Calculated properties

PBE run on TiSnS4(110) surface (Imma), slab thickness = 10.2 Å finished: nearest-neighbor distance averaged over all atoms = 2.396 Å, film thickness (nucleus to nucleus) = 8.437 Å, min. internuclear distance = 2.290 Å